ordered CdS0.8Se0.2 (Cm, #8), V_Cd (q = 0) defect (site 4 of 5), 30-atom cell
functional: PBEsol
remark: doubtful: the moment doesn't fit the electron count, so bands are partly filled on this k-mesh
theoretical widest gap in the density of states around EF: 0.795 eV
theoretical E_gap (HOMO-LUMO): 0.000 eV

cobalt chromate (C2/c, #15)
functional: optPBE-vdW
theoretical E_gap (HOMO-LUMO): 0.000 eV

LiBa2AgP2 (P-6m2), (11-20) surface, 4.4 Å film
functional: rev-vdW-DF2
ionization potential: 2.8 eV

TaSnS4 (C2/m, #12), ultrathin sheet, 2 layers
functional: rev-vdW-DF2
cleaving energy: 0.4 J/m^2

Pt3Cu4 (I4/mmm, #139), (101)-oriented surface, 8.2 Å film
functional: HSEsol
theoretical band-gap energy: 0.0 eV

NbW6Mo (P4/mmm), neutral Mo vacancy, 32-atom cell
functional: PBEsol
density of electronic states g(E) within roughly 0.4 eV on either side of the Fermi level: 0.514 states/eV per atom

Mo4Co3 (Cmmm, #65), C_i (q = 0) defect, 28-atom cell, Co-rich
functional: r2SCAN
ΔEf: 0.9 eV

TaIr4Al5 (P4/mmm, #123), Nb_Ta defect, 1 in 4
functional: r2SCAN
density of electronic states g(E) within roughly 0.4 eV on either side of the Fermi level: 0.248 states/eV per atom

Hf3MnIr2 (P4/mmm, #123), (110)-oriented surface, 4.6 Å film
functional: r2SCAN
average nearest-neighbor distance ⟨dNN⟩: 2.656 Å
film thickness (nucleus to nucleus): 2.452 Å
smallest interatomic separation: 2.645 Å

Fe2Co2Ni (I4mm, #107), (100)-oriented surface, 4.9 Å film
functional: HSE06
remark: doubtful: the run may have ended in a false, metastable or unconverged electronic or spin state
net spin moment: 2.2 Bohr magnetons per atom

Ti5MnIr6 (Immm), Pt substituting for Ir (13-fold site), 1 in 12
functional: PBEsol
density of electronic states g(E) within roughly 0.4 eV on either side of the Fermi level: 0.612 states/eV per atom
degree of spin polarisation around EF: -3.01 %
total magnetization of the cell: 2.729 μB
maximum spin magnetic moment on a single atom: 2.170 μB

Pb5Se5S (C2/m, #12)
functional: r2SCAN
average distance between Pb and its 6 nearest neighbours: 2.994 Å

TaTiWMo5 (P4_2/mmc, #131)
functional: r2SCAN
density: 11.65 g/cc
average nearest-neighbor distance ⟨dNN⟩: 2.734 Å
unit-cell edge length a: 6.340 Å
lattice parameter c: 6.329 Å
average distance between W and its 8 nearest neighbours: 2.723 Å
average distance between Ti and its 8 nearest neighbours: 2.744 Å

LaScAl2 (Fm-3m), Ti substituting for Sc, 1 in 8
functional: HSE06
remark: doubtful: a missing or small moment may come from starting with too little spin, or none
substitutional energy: 1.3 eV

La3IrPd2Sn3 (P-62m, #189), (10-10)-oriented surface, 13.1 Å film
functional: PET-OMat-S (machine-learned potential)
surface formation energy: 0.8 J/m^2

Ca2InGaN2 (P4mm, #99)
functional: HSE12s
density of electronic states g(E) within roughly 0.4 eV on either side of the Fermi level: 0.086 states/eV per atom

CaIrCoSi2 (I-4m2)
functional: PBEsol
min. optical phonon freq. at Γ (imag. as negative): 176.7 cm⁻¹

Ti5Ge3 (Fmmm), neutral Ge vacancy (10-fold site), 32-atom cell, Ti-rich
functional: HSE06
remark: doubtful: it includes the strain energy of another functional's geometry
ΔEf: 3.0 eV

CdGa4O7 (C2/c), Ni substituting for Ga (site 2 of 2), 1 in 8
functional: LDA
total magnetization of the cell: 3.001 μB
maximum spin magnetic moment on a single atom: 1.799 μB

D022 VPt3 (I4/mmm), (100) surface, 7.7 Å film
functional: LDA
remark: doubtful: it includes the strain energy of another functional's geometry
surface formation energy: 2.8 J/m^2

Au8Al (I4/mmm, #139), (101)-oriented surface, 10.8 Å film
functional: PBEsol
surface formation energy: 1.2 J/m^2

Ca5Ge3 (I4/mcm, #140)
functional: r2SCAN
remark: doubtful: the average over energy may be far from the value at the Fermi level itself, and can even change the other way
density of electronic states g(E) within roughly 0.4 eV on either side of the Fermi level: 0.472 states/eV per atom

VNi3, thin (10-10)-oriented layer, about 8 Å thick
functional: r2SCAN
theoretical band-gap energy: 0.0 eV

HfTiPt2Se8 (C2, #5), ultrathin sheet, 2 layers
functional: HSE06+D3(BJ)
remark: doubtful: the cells may differ in a second way, such as a distortion that only some of them made, so their differences needn't come from the stated change
ionization potential: 5.9 eV

quadruple perovskite YMn3Al4O12
functional: DD-RSH-CAM
remark: not the ground state
theoretical band-gap energy: 6.0 eV

TaMoS3Te (Pm, #6)
functional: HSE06+D3(BJ)
density of electronic states g(E) within roughly 0.4 eV on either side of the Fermi level: 0.238 states/eV per atom

HfTi4C5 (I4/m)
functional: r2SCAN-L
remark: doubtful: it includes the strain energy of another functional's geometry
formation energy: -1.0 eV atom⁻¹

Ti3AlC2 (P63/mmc), P substituting for C, 1 in 16
functional: mBEEF
density of electronic states g(E) within roughly 0.4 eV on either side of the Fermi level: 0.312 states/eV per atom

Zr4Ti2NbBi (Amm2)
functional: PET-OMat-S (machine-learned potential)
formation energy: 0.0 eV atom⁻¹

HfAlC2 (P4/mmm, #123)
functional: PET-OMat-S (machine-learned potential)
C44: 106.2 GPa
VRH Poisson's ratio: 0.248
aggregate compressional wave velocity VP: 6.583 km s⁻¹
isotropic aggregate VS: 3.811 km s⁻¹
θD^el: 558.6 K

HgZn4STe4 (R3m, #160), (11-20)-oriented surface, 4.3 Å film
functional: LDA
electron affinity (EA): 3.3 eV

Mn2Ge, thin (10-10)-oriented layer, about 14 Å thick
functional: LDA
vacuum work function: 4.6 eV